crystal  system  theory  remark  result
InGaZnO4 (R3m) with Sb on 25% of the Ga sites (3.1×10²¹ cm⁻³)  crystal with Ga and Zn in separate layers, periodic array of neutral dopants, at the undoped r2SCAN lattice, site symmetry m, no spin-orbit coupling  LAK on r²SCAN geometries  not checked against measurements  shift on doping of the lowest level into which the conduction band edge splits -2.337 eV; spectral weight of the lowest level into which the conduction band edge splits 10 %; shift on doping of the second-lowest level into which the conduction band edge splits 0.908 eV; spectral weight of the second-lowest level into which the conduction band edge splits 65 %
Ge-substituted InSb (F-43m, 6.25% Ge occupancy on the In site, 9.0×10²⁰ cm⁻³)  periodic array of neutral dopants, at the undoped r2SCAN+rVV10 lattice, no spin-orbit coupling  HSE06 on r²SCAN geometries  not checked against measurements; its carriers are neither clearly free nor bound; the conduction band edge is ill-defined  shift on doping of the lowest level into which the conduction band edge splits (majority spin) -0.391 eV; spectral weight of the lowest level into which the conduction band edge splits (majority spin) 83 %; shift on doping of the second-lowest level into which the conduction band edge splits (majority spin) 0.994 eV; spectral weight of the second-lowest level into which the conduction band edge splits (majority spin) 14 %
AlN:Sn (P63mc, [Sn] = 3.0×10²¹ cm⁻³, 6.25% of Al sites)  periodic array of neutral dopants, at the undoped r2SCAN lattice, no spin-orbit coupling  HSE06 on r²SCAN geometries  not checked against measurements; the conduction band edge is ill-defined  shift on doping of the lowest level into which the conduction band edge splits (majority spin) -2.238 eV; spectral weight of the lowest level into which the conduction band edge splits (majority spin) 40 %; shift on doping of the second-lowest level into which the conduction band edge splits (majority spin) 0.305 eV; spectral weight of the second-lowest level into which the conduction band edge splits (majority spin) 47 %
Se-substituted AlP (F-43m, 3.12% Se occupancy on the P site, 7.6×10²⁰ cm⁻³)  periodic array of neutral dopants, at the undoped r2SCAN lattice, no spin-orbit coupling  DFT-r2SCAN  not checked against measurements  shift on doping of the lowest level into which the conduction band edge splits -0.151 eV; spectral weight of the lowest level into which the conduction band edge splits 33 %; shift on doping of the second-lowest level into which the conduction band edge splits 0.007 eV; spectral weight of the second-lowest level into which the conduction band edge splits 67 %
Ge-substituted GaP (F-43m, 1.56% Ge occupancy on the Ga site, 3.9×10²⁰ cm⁻³)  periodic array of neutral dopants, at the undoped r2SCAN lattice, no spin-orbit coupling  TASK on r²SCAN geometries  not checked against measurements; its carriers are neither clearly free nor bound; the conduction band edge is ill-defined  shift on doping of the lowest level into which the conduction band edge splits (minority spin) -0.163 eV; spectral weight of the lowest level into which the conduction band edge splits (minority spin) 34 %; shift on doping of the second-lowest level into which the conduction band edge splits (minority spin) 0.028 eV; spectral weight of the second-lowest level into which the conduction band edge splits (minority spin) 57 %
cubic SrTiO3 (Pm-3m) containing 2.1×10²¹ cm⁻³ substitutional Si on Ti sites (12.5% site fraction)  periodic array of neutral dopants, at the undoped r2SCAN lattice, no spin-orbit coupling  DFT-r2SCAN  not checked against measurements  shift on doping of the lowest level into which the conduction band edge splits 0.051 eV; spectral weight of the lowest level into which the conduction band edge splits 76 %; shift on doping of the second-lowest level into which the conduction band edge splits 0.302 eV; spectral weight of the second-lowest level into which the conduction band edge splits 16 %